First-principles data

[DFT-PBEsol] AsBi3PSc5 (space group #44): E_f = -0.98 eV per atom
[DFT-PBEsol] Ta8Sn (space group I4/mmm), (110) surface, 20.8 Å film: workfunction = 4.92 eV
[WC] (10-10) AlPt5 surface (space group #189), 4.1 Å thick layer: workfunction = 5.32 eV
[DFT-HSE06] (10-10) InPd4Sc2Zn surface (space group #166), 5.2 Å thick layer (remark: doubtful: it includes the strain energy of another functional's geometry): γ_surf = 1.37 J/m^2
[DFT-PBEsol] CoPdPt2Se6 (space group #148): E_f = -0.31 eV per atom
[HISS] α-quartz GeO2 (space group P3121), (10-11) surface, 13.8 Å film: ionization energy = 9.41 eV
[SOGGA] CoGaMnPt, (110) film, approximately 8 Å thick, with Fe on the outermost Co sites: net magnetization = 1.35 μB per atom
[DFT-HSE06] Cs4S14Ti3 (space group #15), scandium replacing titanium (8-fold site), 1 in every 6 substituted: calculated maximum bandgap in the neighbourhood of the Fermi energy = 2.165 eV, calculated electronic gap between occupied and empty levels = 0.000 eV